Calculated properties

With r2SCAN, we obtain for an In atom (with a share of the trapped electrons; neighbours O at 2.15, 2.18, 2.25 and 2.29 Å; nearest metal In at 2.82 Å; 4.57 Å from the defect) at interstitial H (charge -1; as a hydroxyl; nearest metals In at 2.5 Å, In at 2.5 Å, In at 2.6 Å, Zn at 2.9 Å and Ga at 3.1 Å) in amorphous InGaZnO4 (remark: a learned potential made the glass; metals trap two of the electrons, and in HSE06 such forms are almost never as stable as charge +1; includes a lasting rearrangement of the glass) a n_s(defect) − n_s(no defect) within the same atom's sphere of 0.06.